First-principles data

| crystal | case | functional | remark | shift of the vacuum level by the adsorbate (relative to the adsorbate-free surface) [eV] |
|---|---|---|---|---|
| a-SiO₂ (4.1 Si-CH₃/nm²) | intact adsorbed AlMe2(OiPr), areal coverage of 0.69 per square nanometer | r²SCAN on r²SCAN+rVV10 geometries | one small patch, and a learned potential made the glass | -0.12 |